First-principles data

GaAgAu<sub>4</sub> (Cmmm)
functional: HISS
remark: doubtful: the k-mesh, or the interpolation on it, may be too coarse
density of states within about 0.2 eV of the Fermi energy: 0.220 states/eV per atom